Calculated properties

a-InGaZnO4 obtained at a quenching rate of 3 K ps⁻¹, Zn atom (bonded to 4 O; 2.90 Å from the defect) at an O vacancy (charge 0; the missing O was bonded to 3 In; nearest metals In at 1.9 Å, In at 2.0 Å, In at 2.1 Å, Zn at 2.9 Å and Ga at 3.4 Å) / DFT-r2SCAN (remark: not checked against measurements; a learned potential made the glass; with the core hole its sign may differ) / initial-state Zn 1s core-level shift (CLS) from the mean Zn binding energy in the defect-free film: -0.44 eV / initial-state contribution to the Zn 1s binding energy shift, referenced to the same atom with no defect present: 0.19 eV